First-principles data

excess oxygen atom in a-Cu50Zr50, one supercell, lowest-energy site, neighbors Zr 2.18, Zr 2.23, Zr 2.28, Zr 2.34, Zr 2.36, Zr 2.49 Å, no zero-point energy by PBEsol on rescaled r2SCAN geometries (remark: not checked against measurements; a learned potential made the glass) -> solution energy at the most stable site (per atom, from triplet O2 gas) -5.68 eV